[TASK] interstitial oxygen near the interface between amorphous HfO2 and the underlying amorphous InGaZn4O7, 1.6 Å deep into amorphous HfO2 (interface 2), Q = +2 bonded to 1 O, Q = -2 bonded to 1 Hf + 1 In + 2 Zn (remark: one site in one model; the glass itself may hold the carrier; its depth differs with its charge; the same calculation in HSE06 missed its lab check): +2/+1 trap level above the valence band edge of amorphous InGaZn4O7 = 0.42 eV